Crystal, Case, Theory, Remark, ¹⁷O quadrupolar coupling constant C_Q [MHz]
amorphous 1:4:1 indium-gallium-zinc oxide, "O atom (bonded to 2 Ga and 1 Zn at 1.83 to 1.96 Å), quenched, defect-free, sample ID 4", LAK on r2SCAN geometries, such values missed their lab check; a learned potential made the glass, 3.90